Q: What does r²SCAN give for Al2Ru3MnZr6O2 (P4mm) (remark: the magnetic order is undecided)?
A: The maximum magnetic moment on an individual atom is 3.55 Bohr magnetons, the saturation magnetic polarisation Js is 0.16 T, the modulus of the electron spin polarization P(EF) is 15 % and the energy by which FM order is favored over the best competing order is 0.0 meV per magnetic atom.

Q: What does r2SCAN+U give for ZnCuO2 (Pnnm)?
A: The maximum magnetic moment on an individual atom is 0.65 Bohr magnetons, the saturation magnetic polarisation Js is 0.00 T and the energy by which FM order is favored over the best competing order is -10 meV per magnetic atom.

Q: What does r2SCAN+U give for Cr3NiO6 (Ia-3)?
A: The maximum magnetic moment on an individual atom is 2.27 Bohr magnetons, the saturation magnetic polarisation Js is 0.71 T, the modulus of the electron spin polarization P(EF) is 100 % and the energy by which FM order is favored over the best competing order is -9 meV per magnetic atom.

Q: What does r2SCAN+U give for TiV2O6 (P-1) (remark: the magnetic order is undecided)?
A: The maximum magnetic moment on an individual atom is 0.82 Bohr magnetons, the saturation magnetic polarisation Js is 0.22 T and the energy by which FM order is favored over the best competing order is 0.0 meV per magnetic atom.

Task: estimate the r2SCAN+U result for CuGeO3 (P21/c).
Answer: maximum magnetic moment on an individual atom 0.71 Bohr magnetons, saturation magnetic polarisation Js 0.00 T and energy by which FM order is favored over the best competing order -1 meV per magnetic atom

Task: estimate the r²SCAN result for Cu3RhMn2 (P4/mmm).
Answer: maximum magnetic moment on an individual atom 3.87 Bohr magnetons, saturation magnetic polarisation Js 0.04 T, modulus of the electron spin polarization P(EF) 34 % and energy by which FM order is favored over the best competing order -183.8 meV per magnetic atom

Task: estimate the r2SCAN+U result for Ti8Fe2O19 (P-1).
Answer: maximum magnetic moment on an individual atom 3.87 Bohr magnetons, saturation magnetic polarisation Js 0.00 T and energy by which FM order is favored over the best competing order -105 meV per magnetic atom

Q: What does r²SCAN give for Pt2TiSc (P4/mmm)?
A: The maximum magnetic moment on an individual atom is 0.44 Bohr magnetons, the saturation magnetic polarisation Js is 0.00 T, the modulus of the electron spin polarization P(EF) is 0.00 % and the energy by which FM order is favored over the best competing order is -4 meV per magnetic atom.